First-principles data

- BaPb₂BrF₅ (space group P4/nmm, #129): r2SCAN meta-GGA Br 4p electron count per atom (filled states) 5.5, barycentre of the filled part of the Br 4p band referenced to the valence band edge Ev -0.70 eV, F 2p electron count per atom (filled states) 5.7, barycentre of the filled part of the F 2p band referenced to the valence band edge Ev -3.08 eV
- Mg₂AgAu₄In (space group R3̄m, #166): r2SCAN meta-GGA free-carrier plasma frequency 7.54 eV, rms band velocity at the Fermi level 12.8 ×10⁵ m/s, electrical resistivity times electron MFP 11.5 ×10⁻¹⁶ Ω m², minimum plasma frequency 7.13 eV, largest principal plasma frequency 7.74 eV, ρλ along the most favorable axis 10.8 ×10⁻¹⁶ Ω m²
- Ti₅Mn₄Ir (space group P4/mmm, #123): r2SCAN meta-GGA highest spin moment in any atom-centred sphere 2.23 Bohr magnetons
- Ag6SnF12 (space group R-3): r2SCAN meta-GGA single-crystal elastic constant C11 75.9 GPa, single-crystal elastic constant C12 54.9 GPa, single-crystal elastic constant C13 53.6 GPa, single-crystal elastic constant C33 81.9 GPa, single-crystal elastic constant C44 8.5 GPa, single-crystal elastic constant C14 0.4 GPa
- LiMg₂TcN₄ (space group Pmn2₁, #31): r2SCAN meta-GGA average Bader charge of Li 0.89 e, average Bader charge of Mg 1.71 e, average Bader charge of Tc 2.05 e, average Bader charge of N -1.59 e
- ErGa₃ (space group Pm3̄m, #221): r2SCAN meta-GGA average Bader charge of Er 1.38 e, average Bader charge of Ga -0.46 e
- NiRh2Pt5 (space group Fmmm): r2SCAN meta-GGA volume 14.5 Å^3/atom
- CrZrNbO₆ (space group P4₂nm, #102): r²SCAN+U shifted to the HSE06 gap static refractive index n(0) 2.22, high-frequency dielectric constant 4.93, n(589 nm) 2.29, double refraction at long wavelengths 0.121, Δn at 589 nm 0.128, Abbe number (νd) 24